With r2SCAN meta-GGA, we obtain for an O atom (bonded to 1 In, 1 Ga and 1 Zn at 1.88 to 2.12 Å) in amorphous InGaZnO₄ quenched at 3 K/ps (defect-free, melt-quenched sample 5) (remark: such values missed their lab check; a learned potential made the glass) a ¹⁷O quadrupolar coupling constant C_Q of 4.15 MHz and a quadrupole asymmetry parameter η of 0.43.